First-principles data

With r²SCAN+rVV10, we obtain for C6H22N4O16P4Zn4 (P-1) a C24 of -3.6 GPa, a C25 of -1.8 GPa, a C26 of 5.5 GPa, a C34 of 16.8 GPa, a C35 of 5.4 GPa and a C36 of -2.0 GPa. With DFT (r2SCAN), we obtain for Y2GaAl2 (C2/m) a C44 of 74.4 GPa, a C55 of 43.2 GPa, a C66 of 55.8 GPa, a C15 of 2.6 GPa, a C25 of 0.5 GPa and a C35 of 4.6 GPa. Calculations on C15 HfZn2 with DFT (r2SCAN) yield a C11 of 219 GPa, a C12 of 74.0 GPa and a C44 of 80.1 GPa. Calculations on TaNiAu (Imm2) with DFT (r2SCAN) yield a C44 of 110 GPa, a C55 of 63.9 GPa and a C66 of 132 GPa. Calculations on C4H6ClN3Zn (P21/c) with r²SCAN+rVV10 yield a C46 of -8.0 GPa. With r²SCAN+rVV10, we obtain for BaBi2SnS6 (R3) a C11 of 71.1 GPa, a C12 of 62.7 GPa, a C13 of 45.2 GPa, a C33 of 66.0 GPa, a C44 of 18.7 GPa and a C14 of -7.5 GPa. With DFT (r2SCAN), we obtain for CoGeAs (P21/c) a C11 of 185 GPa, a C12 of 63.3 GPa, a C13 of 72.6 GPa, a C22 of 275 GPa, a C23 of 91.6 GPa and a C33 of 282 GPa. Calculations on KDyP4O12 (C2/c) with DFT (r2SCAN) yield a C46 of 8.3 GPa. With r²SCAN+U, we obtain for CaMnAl4SiO3(PO4)3(OH)5 (C2/m) a C44 of 69.5 GPa, a C55 of 76.9 GPa, a C66 of 68.3 GPa, a C15 of 19.9 GPa, a C25 of 14.6 GPa and a C35 of 2.2 GPa. Calculations on La5CSe4 (I4) with r²SCAN+rVV10 yield a C11 of 158 GPa, a C12 of 45.5 GPa, a C13 of 26.1 GPa, a C33 of 165 GPa, a C44 of 27.1 GPa and a C66 of 43.7 GPa. Calculations on Rh3IrGa4 (P4/mmm) with DFT (r2SCAN) yield a C11 of 320 GPa, a C12 of 161 GPa, a C13 of 178 GPa, a C33 of 296 GPa, a C44 of 79.0 GPa and a C66 of 42.7 GPa. With r²SCAN+U, we obtain for Fe13O15 (P-1) a C24 of 7.3 GPa, a C25 of -2.9 GPa, a C26 of 5.4 GPa, a C34 of 12.5 GPa, a C35 of -1.9 GPa and a C36 of 4.0 GPa. Calculations on Y10In3Sn3 (P-62m) with DFT (r2SCAN) yield a C11 of 138 GPa, a C12 of 34.0 GPa, a C13 of 29.3 GPa, a C33 of 96.2 GPa and a C44 of 39.5 GPa. Calculations on C12H13N3O3 (P-1) with r²SCAN+rVV10 yield a C11 of 24.8 GPa, a C12 of 4.9 GPa, a C13 of 7.9 GPa, a C22 of 35.7 GPa, a C23 of 17.2 GPa and a C33 of 50.2 GPa. With DFT (r2SCAN), we obtain for CsK2PdF5 (P4/mbm) a C11 of 47.5 GPa, a C12 of 20.6 GPa, a C13 of 22.8 GPa, a C33 of 59.3 GPa, a C44 of 18.9 GPa and a C66 of 14.9 GPa. Calculations on CoRh2Ir (I4/mmm) with DFT (r2SCAN) yield a C11 of 401 GPa, a C12 of 208 GPa, a C13 of 196 GPa, a C33 of 444 GPa, a C44 of 200 GPa and a C66 of 182 GPa. Calculations on HfNi4Ru (F-43m) with DFT (r2SCAN) yield a C11 of 334 GPa, a C12 of 151 GPa and a C44 of 114 GPa. With DFT (r2SCAN), we obtain for Sc4PdCu2Zn (R-3m) a C11 of 163 GPa, a C12 of 69.2 GPa, a C13 of 60.0 GPa, a C33 of 172 GPa, a C44 of 40.5 GPa and a C14 of -9.8 GPa. Calculations on Zr3Ir2Zn (Pmma) with DFT (r2SCAN) (remark: elastically unstable) yield a C11 of 260 GPa, a C12 of 101 GPa, a C13 of 144 GPa, a C22 of 260 GPa, a C23 of 99.1 GPa and a C33 of 221 GPa. Calculations on Ba6PN2 (C2/m) with r²SCAN+rVV10 yield a C11 of 25.0 GPa, a C12 of 6.3 GPa, a C13 of 13.5 GPa, a C22 of 37.9 GPa, a C23 of 14.1 GPa and a C33 of 31.2 GPa. With DFT (r2SCAN), we obtain for V4Mo2Al3 (C2/m) a C11 of 270 GPa, a C12 of 111 GPa, a C13 of 67.9 GPa, a C22 of 205 GPa, a C23 of 110 GPa and a C33 of 264 GPa. Calculations on HoIrGe (Pnma) with DFT (r2SCAN) yield a C11 of 234 GPa, a C12 of 75.1 GPa, a C13 of 113 GPa, a C22 of 250 GPa, a C23 of 135 GPa and a C33 of 227 GPa. Calculations on CaAgAu (C2/m) with DFT (r2SCAN) yield a C46 of 1.9 GPa. With DFT (r2SCAN), we obtain for Al16Si2B6O37 (C2/m) a C46 of 8.6 GPa. Calculations on YScS3 (Pnma) with DFT (r2SCAN) yield a C11 of 182 GPa, a C12 of 57.4 GPa, a C13 of 62.3 GPa, a C22 of 115 GPa, a C23 of 46.2 GPa and a C33 of 120 GPa. Calculations on W3RhB3 (Cmcm) with DFT (r2SCAN) yield a C44 of 205 GPa, a C55 of 230 GPa and a C66 of 231 GPa. Calculations on CaMo6Te6 (P-6) with r²SCAN+rVV10 yield a C11 of 57.4 GPa, a C12 of 26.8 GPa, a C13 of 24.6 GPa, a C33 of 219 GPa and a C44 of 27.2 GPa. Calculations on Fe5IrPt2 (I4/mmm) with DFT (r2SCAN) yield a C11 of 322 GPa, a C12 of 125 GPa, a C13 of 196 GPa, a C33 of 225 GPa, a C44 of 91.1 GPa and a C66 of 64.2 GPa. Calculations on InGaS2 (C2/c) with r²SCAN+rVV10 yield a C46 of -4.5 GPa. With DFT (r2SCAN), we obtain for MgAgSn (F-43m) a C11 of 89.3 GPa, a C12 of 52.2 GPa and a C44 of 30.5 GPa. Calculations on CuMgP2O7 (C2) with DFT (r2SCAN) yield a C46 of 9.6 GPa. With DFT (r2SCAN), we obtain for V2W4Mo (P1) a C11 of 447 GPa, a C12 of 197 GPa, a C13 of 189 GPa, a C22 of 435 GPa, a C23 of 201 GPa and a C33 of 443 GPa.